Calculated properties

PET-OMat-S (machine-learned potential) run on α-WB (I41/amd, no. 141), (110) surface, 4.4 Å thick finished: surface energy = 2.3 J/m²
GGA-PBEsol run on WMo (Cmmm), (100) surface, 6.3 Å film (remark: doubtful: it includes the strain energy of another functional's geometry) finished: surface energy = 4.0 J/m²
r²SCAN+rVV10 run on NiAl3 (R-3m), (11-20) surface, 8.6 Å film (remark: doubtful: it includes the strain energy of another functional's geometry) finished: surface energy = 1.6 J/m²
SevenNet-l3i5 (machine-learned potential) run on rhombohedral Ti2NO (R-3m, no. 166), (11-20) surface, 7.5 Å thick finished: surface energy = 1.9 J/m²
GGA-PBE run on α-PbO2-type SnO2 (Pbcn, no. 60), (001) surface, 10.5 Å thick (remark: doubtful: it includes the strain energy of another functional's geometry) finished: surface energy = 1.4 J/m²
MEAM (force field) run on 2H-AlN, (11-20) surface, 6.2 Å thick finished: surface energy = 1.8 J/m²
RPBE run on Ti3SeS2 (Cm), (010) surface, 6.5 Å film (remark: doubtful: it includes the strain energy of another functional's geometry) finished: surface energy = 1.3 J/m²
GGA-PBE run on monoclinic In4P2AsSb (Cm, no. 8), (010) surface, 8.7 Å thick finished: surface energy = 0.4 J/m²
GGA-PBEsol run on orthorhombic Ca3SnH2 (Cmcm, no. 63), (110) surface, 13.8 Å thick finished: surface energy = 0.9 J/m²
DFT-LDA run on rhombohedral CoPd (R-3m, no. 166), (11-20) surface, 8.0 Å thick (remark: doubtful: it includes the strain energy of another functional's geometry) finished: surface energy = 2.5 J/m²
GGA-PBE run on tetragonal Ga2Al3As5 (I-4m2, no. 119), (100) surface, 8.1 Å thick finished: surface energy = 0.6 J/m²
GGA-PBE run on α-cristobalite SiO2, (001) surface, 8.9 Å thick finished: surface energy = 1.9 J/m² [lab value: SiO2 (phase not stated): mean surface energy = 0.307 J/m² (silica)]